Computed values

According to r2SCAN, Zr₂NbWN₄ in C2/m, No. 12 has a DOS within ~0.2 eV of EF of 0.311 states/eV per atom. According to PBEsol, Mn₄CoIr₇ in C2, No. 5 (in the unit cell of Ru₄CoIr₇) (remark: doubtful) has a DOS within ~0.4 eV of EF of 1.131 states/eV per atom, a spin polarisation near the Fermi level of 9.37 % and a largest local magnetic moment (spin contribution) of 2.261 μB. According to PET-OMat-S (machine-learned potential), ZnGaNO in Pca2₁, No. 29 (-3% [100] uniaxial strain) has an average volume per atom of 11.9 Å³ per atom. At the HSE06 level, Na₂Li₂TiS₂O₂ in C2/m, No. 12 shows a computed energy gap of 1.11 eV. According to HSE06, Zr₄In₂AlGa in Cmmm, No. 65 (under biaxial strain of +2% in the (001) plane) has a computed energy gap of 0.00 eV. According to SCAN, C20H17ClN2O4 in P1 (remark: doubtful) has an electron effective mass of 5.40 m_e. At the PBEsol+SOC level, HfCr4In3 in P4/mmm shows a net magnetic moment μ of 1.27 μB per atom. According to r2SCAN+D3(BJ), SnTeS4 in P-1 has an a of 8.228 Å, a lattice constant b of 8.264 Å, a cell length c of 9.776 Å, a mass per unit volume of 4.319 g cm⁻³, a mean nearest-neighbour distance of 2.542 Å and a minimum distance from Te to its nearest neighbors of 2.523 Å. At the SevenNet-0 (machine-learned potential) level, Cu₄Se in P4̄2₁c, No. 114 shows an enthalpy of formation of 0.16 eV per atom. According to r2SCAN, Mo₂Co₃Si₄ in Imm2, No. 44 (under biaxial strain of +3.6% in the (001) plane) has a largest Mo–ligand distance in the first coordination shell of 2.423 Å and an out-of-plane strain ε⊥ for the (001) orientation of -2.776 %. At the HSE06 level, Ba₂ZnF₆ in I4/mmm, No. 139 (under biaxial strain of -3% in the (110) plane) shows an average volume per atom of 15.0 Å³ per atom. At the PBEsol level, MoRh6Ga in P4/mmm (+2.4% uniaxial strain along [100]) shows an average volume per atom of 13.8 Å³ per atom. According to r2SCAN, MnCr₂GeSe₆ in R3, No. 146 has an enthalpy of formation of -0.60 eV per atom. According to PET-OMat-S (machine-learned potential), Ru₉Ni in P6̄m2, No. 187 has a bulk modulus of 281 GPa. At the HSE06 level, CaIn₂Te₄ in I422, No. 97 shows a computed energy gap of 1.43 eV. According to PBEsol, CoCu₂ in P3̄m1, No. 164 has an a of 2.478 Å, a cell length c of 6.208 Å, a mass per unit volume of 9.359 g cm⁻³, a mean nearest-neighbour distance of 2.478 Å, a minimum distance from Cu to its nearest neighbors of 2.478 Å and a largest Cu–ligand distance in the first coordination shell of 2.534 Å. According to r2SCAN, BaSnF6 in Fm-3m (-0.8% biaxial strain in the (111) plane) has a computed direct band gap of 6.761 eV. According to PET-OMat-S (machine-learned potential), YbScRh₂Te₂ in P4̄m2, No. 115 (under biaxial strain of +0.5% in the (001) plane) has an average volume per atom of 21.8 Å³ per atom. According to r2SCAN, Ba₃La₆CoRu₂ in P3̄1m, No. 162 has a DOS within ~0.4 eV of EF of 0.986 states/eV per atom. At the PBEsol level, In₂NbVO₈ in P2, No. 3 (in the unit cell of In₂TaNbO₈) (remark: doubtful) shows a hole effective mass (harmonic mean over directions) of 1.371 m_e. According to vdW-DF3-opt2, Sn₃P₄ in P4̄3m, No. 215 (under biaxial strain of +1.6% in the (111) plane) has a hole effective mass (harmonic mean over directions) of 0.421 m_e, a strain energy per atom of 3.913 meV per atom and an average in-plane stress (tensile positive) of 1.570 GPa. According to PBEsol+DMFT, Sc₆Co₃AsP₂ in C2, No. 5 (P = 7.5 GPa) has a computed energy gap of 0.00 eV. At the HSE06 level, K2AlInSb2 in Cm shows a bulk modulus of 23 GPa. According to r2SCAN, HfZrCuNiSn₄ in Pmm2, No. 25 has a DOS within ~0.2 eV of EF of 0.514 states/eV per atom. According to r2SCAN, V₃Co in Pm3̄n, No. 223 (+3% [110] uniaxial strain) (remark: doubtful: the average over energy may be far from the value at the Fermi level itself, and can even change the other way) has a DOS within ~0.2 eV of EF of 0.674 states/eV per atom. According to HSE06+D3, InGaCl6 in C2 has a computed energy gap of 5.17 eV. At the DD-RSH-CAM level, C₅H₁₂S₄ in I4̄, No. 82 shows a computed direct band gap of 7.449 eV. At the PBEsol level, MgZnSi₂O₆ in P3m1, No. 156 shows an average volume per atom of 9.5 Å³ per atom. At the r2SCAN level, Zr2RuPt3Si4 in P-4m2 (at 5 GPa) shows an a of 3.884 Å, a cell length c of 10.36 Å, a mass per unit volume of 10.43 g cm⁻³, a mean nearest-neighbour distance of 2.477 Å, a minimum distance from Zr to its nearest neighbors of 2.893 Å and a largest Zr–ligand distance in the first coordination shell of 3.097 Å. At the rSCAN level, Pb₃ZrTi₂O₉ in P4/mmm, No. 123 (P = 6 GPa) shows a hole effective mass (harmonic mean over directions) of 0.447 m_e. At the mBEEF level, BaMg₆Ag₄ in P6̄m2, No. 187 (shear strain of +6.75% between the [112̄0] and [0001] directions) shows a DOS within ~0.4 eV of EF of 0.508 states/eV per atom. At the r2SCAN level, ThMn₂Si₂ in I4/mmm, No. 139 (uud state) shows a net magnetic moment μ of 0.28 μB per atom.